Calculated properties

surface reaction SiI3CH2CHCH2_ads → SiI2CH2CHCH2_ads + I_ads on CoSi(100), Co/Si termination / r2SCAN+rVV10//rev-vdW-DF2 (remark: the same calculation in rev-vdW-DF2 missed its lab check; the slab's lower magnetic state isn't used) / activation energy (E_a) relative to the adsorbed reactant state: 0.25 eV / transition-state energy referenced to the vapor-phase reactant: -2.41 eV
acetylacetone (enol) adsorbed on α-cristobalite SiO2(101) with 4.9 single silanols per nm², coverage 0.61 per nm², intact / HSE06-D3//r2SCAN+rVV10 (remark: the same calculation in r2SCAN+rVV10 missed its lab check) / E_ads (negative for stable adsorption): -1.06 eV
single H atom bound to the Ru(0001) slab already carrying 2.5 C2H5C5H4 fragments per nm², 1.59 nm² cell / RPBE//rev-vdW-DF2 (remark: the same calculation in rev-vdW-DF2 missed its lab check on clean surfaces; the clean surface's cell may differ in width) / weakening of adsorption relative to the clean surface (positive if weaker): 0.15 eV
Pca2_1 Hf0.5Zr0.5O2 (011) slab in vacuum (12 cation layers), polar axis c, Hf and Zr in alternate planes, 1×2 cell, with 1 × (O²⁻ added on the positive face and O²⁻ taken off on the negative face) per 75 Å² cell / PBEsol on r2SCAN+rVV10 geometries (remark: not checked against measurements; rough, as the bare film leaves this phase) / reaction energy per pair of charges placed on the surfaces, relative to the clean slab (negative if favourable): 1.499 eV